Simulation summary

HSE06 on r²SCAN geometries predicts that an O atom (bonded to 1 In and 2 Ga at 1.84 to 2.24 Å) in amorphous InGaZnO4 (defect-free, quenched sample 3) (remark: such values missed their lab check; a learned potential made the glass) has a nuclear quadrupole coupling constant C_Q of ¹⁷O of 4.32 MHz.